Relaxed structures from a DFT study of Pd on Al's site in ScAl7N8 (Cm)

They can include metastable forms and reference structures, such as a clean host or a free molecule. Learned potentials proposed many of the starting structures, and made any amorphous part.

A periodic cell (Al27N32PdSc4, charge -1, atomic moments summing to 1.7 μB), relaxed in r2SCAN with forces of up to 0.13 eV/Å left:
64
Lattice="-5.0116 6.3218 5.4805 5.0116 6.3218 -5.4805 -5.0257 6.3218 -5.484" pbc="T T T"
Al 0.032 11.047 -8.217
N -0.641 9.492 -7.424
Al -2.525 9.475 -7.338
Pd -2.509 12.649 -7.275
N -0.318 12.644 -7.275
Al 0.025 6.323 -5.47
N 1.979 6.323 -5.48
Al -4.993 9.493 -5.461
N -3.044 9.495 -5.472
Sc 0.003 9.486 -5.489
N 2.07 9.515 -5.51
Sc -5.001 12.644 -5.487
Al -4.992 15.795 -5.46
N -3.042 15.794 -5.473
N -3.005 12.643 -5.16
Al -2.489 7.888 -4.564
Al 2.549 7.936 -4.576
N -0.622 7.807 -4.535
N -5.604 8.002 -4.501
N -5.607 10.97 -4.491
Al -2.462 11.054 -4.474
N -0.574 11.143 -4.478
Al -2.462 14.233 -4.474
N -5.607 14.319 -4.491
N -5.603 17.286 -4.5
N 1.843 4.561 -2.884
N 1.841 8.089 -2.889
N -3.064 4.721 -2.754
Al -0.002 4.748 -2.772
N -3.065 7.925 -2.752
Al -0.003 7.899 -2.773
Al -4.98 7.92 -2.738
Al -4.988 11.04 -2.735
N -3.087 11.019 -2.674
Al 0.036 11.079 -2.724
Al -4.988 14.25 -2.735
N -3.086 14.27 -2.674
N -0.631 6.323 -1.967
Al -7.537 9.494 -1.859
N -5.653 9.475 -1.944
Al -2.521 12.645 -1.853
N -0.636 12.645 -1.941
Al -2.436 3.182 -1.826
N -0.532 3.158 -1.821
Al -2.531 6.323 -1.848
Al -2.436 9.463 -1.825
N -0.533 9.488 -1.819
Al -7.455 12.645 -1.83
N -5.54 12.645 -1.835
N -3.012 6.323 0.028
Sc -5.009 9.48 -0.009
N -2.942 9.453 -0.027
N -7.993 12.644 -0.02
Sc -0.022 12.644 -0.002
Al -4.967 6.322 0.054
Al -2.457 4.735 0.946
Al -2.457 7.91 0.947
Al -2.462 11.032 0.907
Al -7.499 11.078 0.915
N -5.632 11.16 0.945
N -5.586 7.823 1.002
N -3.072 4.78 2.758
Al -4.975 7.888 2.756
N -3.072 7.867 2.759

A periodic cell (Al27N32PdSc4, charge +1, atomic moments summing to 1.6 μB), relaxed in r2SCAN:
64
Lattice="-5.0116 6.3218 5.4805 5.0116 6.3218 -5.4805 -5.0257 6.3218 -5.484" pbc="T T T"
Al 0.028 11.002 -8.239
N -0.638 9.478 -7.419
Al -2.511 9.433 -7.314
Pd -2.483 12.645 -7.304
N -0.457 12.645 -7.283
Al 0.02 6.323 -5.461
N 1.976 6.323 -5.471
Al -4.998 9.489 -5.463
N -3.045 9.484 -5.469
Sc -0.003 9.479 -5.485
N 2.064 9.502 -5.5
Al -4.997 15.8 -5.463
N -3.044 15.806 -5.469
N -2.949 12.645 -5.327
Al -2.485 7.881 -4.553
Al 2.558 7.932 -4.597
N -0.608 7.809 -4.507
N -5.607 7.998 -4.503
N -5.609 10.972 -4.494
Al -2.452 11.025 -4.495
N -0.581 11.146 -4.485
N -5.609 14.317 -4.494
Al -2.452 14.264 -4.495
N -5.607 17.292 -4.503
N 1.885 4.597 -2.828
Al -0.015 4.735 -2.756
Al -0.015 7.91 -2.756
Al -4.983 7.965 -2.758
N 1.885 8.049 -2.828
N -3.082 4.739 -2.732
N -3.082 7.907 -2.732
N -3.088 11.041 -2.711
Al -4.993 11.052 -2.734
Al 0.03 11.084 -2.725
Al -4.993 14.237 -2.733
N -3.088 14.249 -2.712
N -0.585 6.323 -1.943
N -5.649 9.49 -1.938
N -0.637 12.644 -1.941
Al -2.447 3.169 -1.828
N -0.535 3.159 -1.824
Al -2.494 6.323 -1.843
Al -7.522 9.535 -1.834
Al -2.446 9.476 -1.828
N -0.534 9.486 -1.824
Al -7.452 12.644 -1.829
N -5.539 12.645 -1.827
Al -2.516 12.645 -1.848
N -3.023 6.323 0.008
Sc -0.018 6.323 0.016
Sc -5.014 9.489 -0.004
N -2.948 9.465 -0.02
N -7.975 12.645 -0.013
Sc -0.004 12.645 -0.011
Al -4.963 6.323 0.09
Al -2.464 4.726 0.946
Al -2.464 7.919 0.946
Al -2.453 11.036 0.884
Al -7.496 11.086 0.927
N -5.593 7.821 0.996
N -5.62 11.159 0.974
N -3.077 4.776 2.752
Al -4.982 7.883 2.756
N -3.077 7.869 2.753

A periodic cell (Al27N32PdSc4, charge +3), relaxed in r2SCAN with forces of up to 0.13 eV/Å left:
64
Lattice="-5.0116 6.3218 5.4805 5.0116 6.3218 -5.4805 -5.0257 6.3218 -5.484" pbc="T T T"
Al 0.032 10.97 -8.254
N -0.653 9.474 -7.416
Al -2.508 9.405 -7.276
Pd -2.491 12.644 -7.331
N -0.494 12.643 -7.289
Al 0.004 6.322 -5.464
N 1.959 6.322 -5.475
Al -5.015 9.488 -5.46
N -3.06 9.477 -5.462
Sc -0.006 9.476 -5.482
N 2.06 9.486 -5.481
Al -5.014 15.799 -5.46
N -3.06 15.811 -5.462
N -2.932 12.644 -5.449
Al 2.566 7.908 -4.627
N -0.606 7.808 -4.494
Al -2.492 7.881 -4.542
N -5.619 7.991 -4.5
N -5.618 10.973 -4.496
Al -2.452 10.988 -4.494
N -0.6 11.144 -4.486
N -5.618 14.314 -4.496
Al -2.452 14.299 -4.494
N -5.619 17.296 -4.5
N 1.875 4.699 -2.757
N 1.875 7.944 -2.757
Al -4.98 7.995 -2.773
N -3.096 4.731 -2.722
Al -0.091 4.75 -2.733
N -3.096 7.913 -2.722
Al -0.091 7.893 -2.733
Al -5.009 11.061 -2.736
N -3.102 11.051 -2.729
Al 0.01 11.082 -2.721
Al -5.009 14.227 -2.736
N -3.102 14.236 -2.729
N -0.646 6.322 -1.929
N -5.664 9.492 -1.936
Al -2.523 12.644 -1.854
N -0.644 12.644 -1.937
Al -2.461 3.157 -1.823
N -0.544 3.16 -1.822
Al -2.536 6.322 -1.831
Al -2.46 9.487 -1.823
N -0.543 9.483 -1.822
Al -7.519 9.561 -1.795
Al -7.455 12.644 -1.827
N -5.553 12.644 -1.825
N -3.046 6.322 0.016
Sc -0.063 6.322 0.01
Sc -5.017 9.489 -0.001
N -2.951 9.479 -0.001
N -7.959 12.644 -0.005
Al -4.968 6.322 0.119
Al -2.472 4.722 0.947
Al -2.472 7.921 0.947
Al -7.503 11.085 0.938
Al -2.445 11.058 0.853
N -5.611 7.821 0.995
N -5.618 11.157 0.986
N -3.094 4.758 2.75
N -3.094 7.885 2.75
Al -5.001 7.883 2.759
Sc -5.003 6.322 5.466

A periodic cell (Al27N32PdSc4, charge -3), relaxed in r2SCAN with forces of up to 0.14 eV/Å left:
64
Lattice="-5.0116 6.3218 5.4805 5.0116 6.3218 -5.4805 -5.0257 6.3218 -5.484" pbc="T T T"
Al 0.01 11.055 -8.196
N -0.62 9.466 -7.418
Al -2.518 9.526 -7.317
N -0.169 12.647 -7.273
Al -2.521 15.781 -7.333
Pd -2.663 12.188 -7.062
Al 0.039 6.317 -5.464
Sc 4.99 6.332 -5.466
Sc 0.006 9.491 -5.479
N 2.07 9.514 -5.49
Al -4.981 15.786 -5.459
N -3.037 15.807 -5.463
N -3.052 9.43 -5.44
Al -4.984 9.483 -5.445
N -3.038 12.707 -5.028
N -0.603 7.801 -4.539
Al -2.471 7.869 -4.546
Al 2.53 7.929 -4.516
N -5.62 7.998 -4.482
N -5.597 10.964 -4.487
Al -2.466 11.068 -4.547
N -0.564 11.15 -4.465
N -5.587 14.309 -4.497
Al -2.444 14.271 -4.455
N -5.589 17.284 -4.506
N 1.791 4.385 -3.039
N 1.834 8.095 -2.85
N -3.073 4.682 -2.758
N -3.075 7.949 -2.773
Al 0.024 7.875 -2.756
Al 0.029 4.784 -2.735
Al -4.995 7.91 -2.715
Al -4.963 11.034 -2.741
N -3.064 11.017 -2.687
Al 0.056 11.076 -2.718
Al -4.965 14.241 -2.747
N -3.066 14.278 -2.647
N -0.758 6.341 -2.001
N -5.637 9.485 -1.919
Al -2.419 9.453 -1.857
Al -2.501 12.641 -1.868
N -0.614 12.65 -1.936
Al -2.428 3.187 -1.804
N -0.534 3.155 -1.793
Al -2.657 6.326 -1.842
N -0.523 9.495 -1.816
Al -7.44 12.64 -1.813
N -5.52 12.637 -1.833
Sc 0.055 6.298 -0.082
N -2.912 9.421 -0.072
Al -4.974 6.328 0.044
Sc -4.972 9.499 0.019
N -7.992 12.633 -0.005
N -3.018 12.637 -0.008
N -3.002 6.317 0.079
Al -2.441 11.005 0.866
Al -7.494 11.073 0.934
Al -2.445 4.731 0.968
N -5.563 7.839 1.019
Al -2.434 7.907 0.964
N -5.639 11.172 0.952
N -3.051 4.779 2.785
Al -4.94 7.906 2.772
N -3.042 7.851 2.787

A periodic cell (Al27N32PdSc4, charge -2, atomic moments summing to 0.9 μB), relaxed in r2SCAN:
64
Lattice="-5.0116 6.3218 5.4805 5.0116 6.3218 -5.4805 -5.0257 6.3218 -5.484" pbc="T T T"
Al 0.033 11.052 -8.216
N -0.643 9.487 -7.43
Al -2.53 9.499 -7.345
N -0.136 12.644 -7.284
Al -2.529 15.792 -7.347
Pd -2.633 12.652 -7.164
Al 0.035 6.322 -5.477
Sc 4.989 6.322 -5.477
Al -4.989 9.494 -5.463
N -3.042 9.493 -5.475
Sc 0.006 9.491 -5.494
N 2.073 9.522 -5.509
Al -4.989 15.795 -5.462
N -3.041 15.795 -5.476
N -3.042 12.643 -5.058
N -0.615 7.808 -4.553
Al -2.479 7.895 -4.566
Al 2.543 7.937 -4.566
N -5.607 8.003 -4.504
N -5.596 10.972 -4.501
Al -2.46 11.051 -4.468
N -0.57 11.143 -4.475
Al -2.461 14.236 -4.469
N -5.595 14.317 -4.501
N -5.608 17.286 -4.503
N 1.823 4.56 -2.892
N 1.823 8.091 -2.898
N -3.063 4.68 -2.779
Al -0.01 4.774 -2.769
Al -0.01 7.871 -2.769
N -3.063 7.966 -2.778
Al -4.979 7.915 -2.736
Al -4.977 11.041 -2.749
N -3.077 11.016 -2.661
Al 0.048 11.074 -2.724
Al -4.978 14.248 -2.749
N -3.078 14.272 -2.661
N -0.748 6.322 -2.004
N -5.654 9.48 -1.95
Al -2.657 6.323 -1.856
Al -2.513 12.644 -1.857
N -0.625 12.645 -1.943
Al -2.428 3.184 -1.826
N -0.529 3.156 -1.818
Al -2.428 9.461 -1.825
N -0.529 9.489 -1.817
Al -7.449 12.645 -1.827
N -5.534 12.644 -1.841
Sc 0.033 6.322 -0.071
Al -4.959 6.322 0.042
N -2.939 9.447 -0.026
Sc -5.006 9.476 -0.015
N -7.991 12.644 -0.017
N -3.024 12.645 -0.005
N -2.997 6.323 0.066
Al -2.469 11.032 0.917
Al -7.49 11.072 0.914
N -5.626 11.159 0.927
Al -2.443 4.738 0.952
N -5.582 7.823 1.005
Al -2.443 7.908 0.953
N -3.062 4.778 2.767
Al -4.963 7.894 2.756
N -3.062 7.869 2.767

A periodic cell (Al27N32PdSc4, atomic moments summing to 2.4 μB), relaxed in r2SCAN:
64
Lattice="-5.0116 6.3218 5.4805 5.0116 6.3218 -5.4805 -5.0257 6.3218 -5.484" pbc="T T T"
Al 0.047 11.026 -8.226
N -0.639 9.484 -7.424
Al -2.518 9.449 -7.322
Pd -2.47 12.645 -7.314
N -0.324 12.645 -7.289
Al 0.025 6.323 -5.463
N 1.981 6.323 -5.465
Sc 4.998 6.323 -5.48
Al -4.996 9.489 -5.46
N -3.043 9.487 -5.47
Sc -0.005 9.488 -5.488
N 2.063 9.505 -5.498
Al -4.996 15.8 -5.459
N -3.043 15.802 -5.471
N -3.003 12.645 -5.287
Al -2.479 7.887 -4.556
Al 2.55 7.937 -4.574
N -0.607 7.811 -4.523
N -5.609 8 -4.494
N -5.607 10.97 -4.494
Al -2.465 11.048 -4.498
N -0.585 11.153 -4.486
Al -2.465 14.241 -4.498
N -5.607 14.319 -4.494
N -5.609 17.289 -4.494
N 1.854 4.588 -2.829
Al -0.022 4.741 -2.758
Al -0.022 7.904 -2.758
N 1.854 8.058 -2.829
N -3.062 4.717 -2.744
Al -4.965 7.941 -2.745
N -3.062 7.929 -2.744
Al -4.991 11.049 -2.737
N -3.086 11.04 -2.7
Al 0.03 11.085 -2.727
Al -4.991 14.24 -2.737
N -3.087 14.249 -2.7
N -0.635 6.323 -1.966
Al -2.528 6.323 -1.85
N -5.65 9.483 -1.944
N -0.636 12.645 -1.936
Al -2.44 3.166 -1.826
N -0.536 3.151 -1.819
Al -7.529 9.519 -1.842
Al -2.439 9.48 -1.826
N -0.535 9.494 -1.819
Al -7.457 12.645 -1.827
N -5.542 12.645 -1.829
Al -2.517 12.645 -1.843
N -3.008 6.323 0.022
Sc -0.019 6.322 -0.015
Sc -5.016 9.479 -0.007
N -2.948 9.462 -0.018
N -7.982 12.645 -0.011
Al -4.952 6.323 0.062
Al -2.458 4.731 0.947
Al -2.458 7.914 0.947
Al -2.462 11.031 0.907
Al -7.491 11.081 0.924
N -5.596 7.815 0.995
N -5.619 11.156 0.958
N -3.076 4.777 2.756
Al -4.982 7.883 2.753
N -3.076 7.869 2.756

A periodic cell (Al27N32PdSc4, charge +2, atomic moments summing to 0.8 μB), relaxed in r2SCAN with forces of up to 0.14 eV/Å left:
64
Lattice="-5.0116 6.3218 5.4805 5.0116 6.3218 -5.4805 -5.0257 6.3218 -5.484" pbc="T T T"
Al 0.042 10.994 -8.254
N -0.637 9.486 -7.425
Al -2.497 9.436 -7.301
Pd -2.49 12.646 -7.299
N -0.472 12.646 -7.279
Al 0.023 6.324 -5.472
Al -4.993 9.494 -5.466
N -3.041 9.488 -5.472
Sc 0.005 9.479 -5.49
N 2.073 9.493 -5.494
Al -4.993 15.797 -5.465
N -3.04 15.803 -5.472
N -2.922 12.645 -5.351
Al -2.478 7.881 -4.558
Al 2.575 7.913 -4.626
N -0.599 7.808 -4.51
N -5.6 7.996 -4.511
N -5.603 10.974 -4.496
Al -2.44 11.008 -4.485
N -0.577 11.143 -4.487
N -5.603 14.317 -4.496
Al -2.439 14.283 -4.485
N -5.599 17.295 -4.511
N 1.895 4.69 -2.819
Al -0.045 4.754 -2.756
Al -0.045 7.893 -2.756
Al -4.969 7.975 -2.774
N 1.895 7.959 -2.82
N -3.077 4.738 -2.734
N -3.077 7.91 -2.733
N -3.083 11.04 -2.715
Al -4.99 11.054 -2.737
Al 0.033 11.082 -2.728
Al -4.99 14.237 -2.736
N -3.083 14.252 -2.715
N -0.604 6.324 -1.933
N -5.648 9.484 -1.945
Al -2.509 12.646 -1.859
N -0.628 12.645 -1.948
Al -2.438 3.17 -1.828
N -0.519 3.168 -1.831
Al -2.504 6.324 -1.84
Al -7.508 9.534 -1.82
Al -2.438 9.478 -1.829
N -0.519 9.479 -1.83
Al -7.443 12.645 -1.833
N -5.537 12.645 -1.834
N -3.026 6.324 0.009
Sc -0.025 6.324 0.018
Sc -5.006 9.49 -0.009
N -2.938 9.476 -0.014
N -7.961 12.645 -0.02
N -3.033 12.646 -0.008
Al -4.958 6.324 0.104
Al -2.457 4.724 0.94
Al -2.457 7.923 0.94
Al -7.489 11.089 0.923
Al -2.436 11.056 0.854
N -5.588 7.826 0.994
N -5.611 11.161 0.97
N -3.073 4.759 2.746
N -3.073 7.889 2.746
Al -4.979 7.887 2.753
Sc -4.997 6.324 5.459

A periodic cell (Al27N32PdSc4, charge -1, atomic moments summing to 1.7 μB), relaxed in r2SCAN:
64
Lattice="-5.0116 6.3218 5.4805 5.0116 6.3218 -5.4805 -5.0257 6.3218 -5.484" pbc="T T T"
Al 0.015 11.047 -8.182
N -0.645 9.473 -7.423
Al -2.52 9.472 -7.325
Al -2.449 12.642 -7.294
N -0.543 12.643 -7.293
Sc -0.021 9.397 -5.472
Al -4.983 9.45 -5.464
N -3.041 9.472 -5.472
N 2.056 9.454 -5.473
N -2.953 12.64 -5.471
Al -4.982 15.835 -5.461
N -3.041 15.81 -5.471
Sc -5.031 12.641 -5.406
Al -2.454 11.06 -4.551
Al -2.454 14.221 -4.552
Al -2.514 7.877 -4.507
Al 2.58 7.909 -4.523
N -5.569 7.988 -4.467
N -5.623 10.911 -4.544
N -0.576 11.132 -4.53
N -5.622 14.372 -4.544
N -5.571 17.298 -4.466
N -0.682 7.899 -4.315
Al -4.988 11.013 -2.798
Al 0.025 11.067 -2.765
Al -4.99 14.272 -2.797
N -3.103 4.731 -2.678
Al 0.035 4.757 -2.656
N 1.945 4.756 -2.71
Al -4.997 7.915 -2.702
N -3.103 7.91 -2.68
Al 0.034 7.883 -2.655
N 1.943 7.884 -2.71
N -3.074 11.039 -2.745
N -3.075 14.247 -2.747
N -5.615 12.642 -2.19
N -0.608 12.642 -2.004
N -0.612 6.319 -1.852
N -5.656 9.49 -1.942
Al -7.479 12.643 -1.883
Al -2.493 12.643 -1.869
N -0.527 3.13 -1.801
Al -2.441 3.151 -1.814
Al -2.501 6.321 -1.812
Al -7.531 9.489 -1.844
Al -2.439 9.488 -1.816
N -0.526 9.511 -1.798
Pd -5.017 12.64 -0.121
Al -4.981 6.319 0.024
N -3.032 6.32 0.034
N -2.954 9.51 0.006
Sc -5.032 9.566 0.01
N -7.978 12.642 -0.028
N -2.767 12.644 -0.003
Sc -0.056 12.643 -0.031
Al -2.472 4.705 0.935
N -5.588 7.829 0.95
Al -2.472 7.936 0.933
Al -7.528 11.085 0.975
Al -2.433 11.056 0.956
N -5.697 11.061 1.167
N -3.092 4.732 2.738
Al -4.988 7.894 2.715
N -3.094 7.907 2.736

A periodic cell (Al27N32PdSc4, charge +1), relaxed in r2SCAN:
64
Lattice="-5.0116 6.3218 5.4805 5.0116 6.3218 -5.4805 -5.0257 6.3218 -5.484" pbc="T T T"
Al -0.014 11.073 -8.209
N -0.636 9.488 -7.424
Al -2.518 9.476 -7.328
Al -2.442 12.648 -7.281
N -0.542 12.646 -7.287
Al -5.009 9.438 -5.47
Sc -0.02 9.442 -5.478
N -3.039 9.459 -5.464
N 2.038 9.46 -5.485
N -2.975 12.648 -5.47
N -3.041 15.834 -5.467
Al -5.011 15.857 -5.472
Sc -5.053 12.647 -5.388
Al -2.468 11.078 -4.556
Al -2.468 14.218 -4.556
N -5.617 7.916 -4.525
Al -2.482 7.927 -4.471
Al 2.511 7.891 -4.543
N -5.634 10.898 -4.532
N -0.587 11.143 -4.515
N -5.635 14.397 -4.533
N -5.616 17.378 -4.525
N -0.62 7.836 -4.305
Al -4.958 10.98 -2.814
Al -4.958 14.314 -2.814
N -3.068 14.258 -2.751
N -3.116 4.742 -2.704
N 1.959 4.765 -2.702
Al -5.027 7.899 -2.728
N -3.118 7.908 -2.703
N 1.957 7.885 -2.704
N -3.068 11.038 -2.75
Al -0.003 11.078 -2.747
Al 0.07 4.783 -2.604
Al 0.069 7.866 -2.605
N -5.565 12.647 -2.176
Al -7.453 12.646 -1.978
N -5.648 9.484 -1.943
Al -2.546 12.648 -1.862
N -0.643 12.647 -1.909
Al -2.453 3.164 -1.821
N -0.537 3.157 -1.821
Al -2.517 6.325 -1.808
N -0.625 6.325 -1.834
Al -7.53 9.495 -1.85
Al -2.455 9.486 -1.82
N -0.539 9.493 -1.823
N -7.689 12.644 -0.054
Pd -5.307 12.648 -0.13
Al -4.981 6.325 0.025
N -3.035 6.325 0.038
Sc -5.034 9.531 0.004
N -2.975 9.512 -0.004
Sc -9.875 12.647 -0.045
N -3.137 12.645 -0.031
Al -2.487 4.703 0.928
Al -2.488 7.947 0.929
Al -2.501 11.08 0.939
N -5.599 7.828 0.966
Al -7.489 11.04 1.009
N -5.63 11.138 1.177
N -3.108 4.745 2.741
Al -5.014 7.895 2.733
N -3.107 7.905 2.742

A periodic cell (Al27N32PdSc4, charge +1, atomic moments summing to 1.6 μB), relaxed in r2SCAN:
64
Lattice="-5.0116 6.3218 5.4805 5.0116 6.3218 -5.4805 -5.0257 6.3218 -5.484" pbc="T T T"
Al -0.008 11.064 -8.213
N -0.641 9.482 -7.433
Al -2.521 9.473 -7.325
Al -2.441 12.642 -7.287
N -0.536 12.642 -7.288
N 1.894 6.321 -5.477
Al -5.011 9.451 -5.465
N -3.054 9.473 -5.468
Sc 0.008 9.501 -5.498
N 2.068 9.47 -5.48
N -2.978 12.642 -5.477
Al -5.011 15.834 -5.464
N -3.053 15.812 -5.468
Sc -5.052 12.642 -5.45
N -5.605 7.92 -4.524
Al 2.527 7.901 -4.537
Al -2.471 7.958 -4.482
N -5.62 10.928 -4.52
Al -2.472 11.079 -4.548
N -0.591 11.16 -4.497
Al -2.472 14.204 -4.548
N -5.62 14.356 -4.521
N -5.605 17.364 -4.524
N -0.617 7.953 -4.351
Al -4.955 10.986 -2.794
Al -4.955 14.298 -2.794
N -3.109 4.73 -2.71
N 1.961 4.757 -2.71
Al -5.019 7.897 -2.732
N -3.109 7.91 -2.71
N 1.961 7.884 -2.71
N -3.065 11.035 -2.735
Al 0.001 11.077 -2.733
N -3.065 14.248 -2.735
Al 0.075 4.751 -2.645
Al 0.075 7.889 -2.645
N -5.562 12.642 -2.11
N -5.652 9.48 -1.952
N -0.621 6.32 -1.912
Al -7.446 12.642 -1.942
N -0.638 12.642 -1.883
N -0.527 3.149 -1.81
Al -2.438 3.16 -1.82
Al -2.513 6.32 -1.832
Al -7.532 9.489 -1.844
Al -2.437 9.48 -1.82
N -0.527 9.491 -1.81
Al -2.541 12.642 -1.846
Al -4.976 6.32 0.028
N -3.024 6.32 0.024
Sc -5.003 9.461 -0.017
N -2.944 9.492 0
Sc -9.857 12.642 -0.028
N -7.667 12.642 -0.019
Pd -5.264 12.642 -0.046
Al -2.473 4.713 0.939
Al -2.473 7.927 0.939
Al -2.485 11.062 0.943
N -5.602 7.802 0.983
Al -7.483 11.005 0.999
N -5.628 11.009 1.13
Al -5.011 7.885 2.747
N -3.101 4.749 2.752
N -3.101 7.891 2.751

A periodic cell (Al27N32PdSc4, charge +3), relaxed in r2SCAN with forces of up to 0.18 eV/Å left:
64
Lattice="-5.0116 6.3218 5.4805 5.0116 6.3218 -5.4805 -5.0257 6.3218 -5.484" pbc="T T T"
Al -0.005 11.075 -8.214
N -0.619 9.491 -7.411
Al -2.503 9.479 -7.328
Al -2.421 12.652 -7.29
N -0.521 12.652 -7.294
N 1.862 6.33 -5.481
Al -4.995 9.472 -5.472
N -3.032 9.483 -5.471
Sc 0.006 9.517 -5.485
N 2.061 9.484 -5.484
N -2.998 12.652 -5.492
Al -4.996 15.833 -5.472
N -3.032 15.821 -5.471
Al -2.47 11.101 -4.559
Al -2.47 14.203 -4.558
N -5.596 7.946 -4.533
Al 2.545 7.926 -4.54
Al -2.528 7.954 -4.492
N -5.615 10.954 -4.507
N -0.582 11.168 -4.508
N -5.616 14.351 -4.508
N -5.596 17.359 -4.533
N -0.618 7.818 -4.382
Al -4.926 10.973 -2.794
Al -4.927 14.332 -2.795
N -3.103 4.74 -2.721
N 1.984 4.762 -2.719
Al -5.015 7.907 -2.734
N -3.102 7.921 -2.721
N 1.985 7.899 -2.719
N -3.054 11.046 -2.741
Al 0.005 11.091 -2.74
N -3.055 14.259 -2.742
Al 0.126 4.761 -2.631
Al 0.126 7.9 -2.631
N -0.622 6.33 -1.974
Al -7.482 12.652 -1.953
N -5.557 12.652 -2.041
N -5.63 9.491 -1.931
Al -2.536 12.653 -1.87
N -0.642 12.653 -1.891
Al -2.442 3.175 -1.827
N -0.524 3.179 -1.835
Al -2.532 6.33 -1.846
Al -7.514 9.503 -1.848
Al -2.441 9.487 -1.827
N -0.523 9.483 -1.836
Al -4.958 6.33 0.018
N -3.001 6.331 0.014
Sc -0.052 6.331 0.005
Sc -5.006 9.467 -0.004
N -2.951 9.499 -0.005
Sc -9.88 12.653 -0.037
N -7.694 12.652 -0.036
Pd -5.305 12.652 -0.047
Al -2.477 4.727 0.937
Al -2.478 7.935 0.937
Al -2.467 11.056 0.941
N -5.594 7.814 0.973
Al -7.54 11.028 0.988
N -5.629 11.165 1.098
N -3.094 4.756 2.748
Al -5.006 7.893 2.741
N -3.094 7.905 2.748

A periodic cell (Al27N32PdSc4, charge -3), relaxed in r2SCAN with forces of up to 0.15 eV/Å left:
64
Lattice="-5.0116 6.3218 5.4805 5.0116 6.3218 -5.4805 -5.0257 6.3218 -5.484" pbc="T T T"
Al 0.014 11.031 -8.181
N -0.672 9.47 -7.432
Al -2.54 9.469 -7.331
Al -2.461 12.643 -7.316
N -0.554 12.642 -7.309
Al -2.539 15.815 -7.331
Sc 0.002 9.336 -5.495
Al -4.985 9.47 -5.463
N -3.066 9.487 -5.494
N 2.093 9.467 -5.477
N -2.945 12.643 -5.488
Al -4.989 15.814 -5.465
N -3.07 15.797 -5.496
N 2.539 6.324 -5.428
Sc -5.022 12.643 -5.422
Al -2.445 11.05 -4.569
N -0.571 11.121 -4.566
Al -2.447 14.236 -4.568
Al -2.533 7.865 -4.539
Al 2.607 7.925 -4.519
N -5.613 10.935 -4.533
N -5.616 14.35 -4.535
N -5.539 8.036 -4.447
N -5.542 17.248 -4.448
N -0.74 7.951 -4.342
N -3.072 11.025 -2.772
Al -0.001 11.066 -2.788
N -3.074 14.259 -2.77
N -3.115 4.735 -2.673
Al 0.005 4.757 -2.718
N 1.928 4.754 -2.721
Al -4.995 7.931 -2.7
N -3.111 7.906 -2.675
Al 0.006 7.881 -2.719
N 1.928 7.887 -2.721
Al -5.007 11.058 -2.741
Al -5.009 14.23 -2.747
N -5.746 12.645 -2.221
N -0.63 12.642 -2.053
N -5.683 9.491 -1.952
N -0.616 6.32 -1.873
Al -7.534 12.642 -1.851
N -0.533 3.133 -1.799
Al -2.437 3.156 -1.828
Al -2.502 6.32 -1.824
Al -2.436 9.485 -1.828
N -0.532 9.507 -1.803
Al -2.556 12.642 -1.831
Pd -4.682 12.619 -0.259
Al -4.988 6.322 0.013
N -3.033 6.32 0.026
N -2.916 9.494 0.003
Sc -5.007 9.632 -0.015
N -8.081 12.642 -0.026
Sc -0.197 12.642 -0.031
Al -2.462 4.714 0.942
N -5.584 7.843 0.914
Al -2.465 7.925 0.942
Al -7.55 11.095 0.942
Al -2.411 11.041 0.958
N -5.758 11.008 1.144
N -3.127 4.723 2.725
Al -5.014 7.898 2.692
N -3.128 7.918 2.726

A periodic cell (Al27N32PdSc4, charge -2, atomic moments summing to 0.8 μB), relaxed in r2SCAN with forces of up to 0.16 eV/Å left:
64
Lattice="-5.0116 6.3218 5.4805 5.0116 6.3218 -5.4805 -5.0257 6.3218 -5.484" pbc="T T T"
Al 0.006 11.032 -8.182
N -0.665 9.462 -7.428
Al -2.537 9.474 -7.341
Al -2.462 12.645 -7.324
N -0.557 12.642 -7.313
Al -2.534 15.808 -7.33
N 2.494 6.351 -5.504
Sc -0.016 9.38 -5.48
Al -4.985 9.481 -5.469
N -3.062 9.493 -5.498
N 2.075 9.469 -5.481
Sc -5.022 12.641 -5.45
N -2.947 12.643 -5.494
Al -5.003 15.807 -5.462
N -3.083 15.79 -5.492
Al -2.454 11.057 -4.569
N -0.579 11.136 -4.551
Al -2.458 14.231 -4.567
Al -2.531 7.869 -4.539
Al 2.612 7.936 -4.533
N -5.543 8.039 -4.458
N -5.618 10.949 -4.533
N -5.624 14.33 -4.526
N -5.553 17.263 -4.458
N -0.724 7.946 -4.352
Al -5.003 11.042 -2.76
N -3.074 11.038 -2.762
Al 0.028 11.065 -2.786
Al -5.016 14.229 -2.758
N -3.087 14.239 -2.754
N -3.124 4.726 -2.675
Al -0.007 4.76 -2.721
N 1.919 4.759 -2.748
Al -4.993 7.927 -2.707
N -3.109 7.909 -2.685
Al 0.007 7.896 -2.715
N 1.931 7.888 -2.735
N -5.653 12.625 -2.084
N -0.588 12.646 -2.062
N -0.624 6.324 -1.892
N -5.672 9.489 -1.947
Al -2.469 12.64 -1.894
N -0.536 3.135 -1.816
Al -2.448 3.152 -1.826
Al -2.512 6.32 -1.832
Al -2.436 9.484 -1.834
N -0.529 9.514 -1.803
Al -7.498 12.637 -1.834
Al -4.995 6.328 0.009
N -3.042 6.321 0.018
N -2.924 9.493 -0.007
Sc -5.018 9.613 -0.013
Pd -4.721 12.507 -0.013
N -8.079 12.646 -0.023
Sc -0.173 12.655 -0.041
Al -2.47 4.719 0.933
N -5.591 7.849 0.923
Al -2.473 7.922 0.93
Al -2.414 11.049 0.926
Al -7.607 11.088 0.944
N -5.807 11.035 1.123
N -3.096 4.73 2.73
Al -4.984 7.902 2.688
N -3.096 7.904 2.727
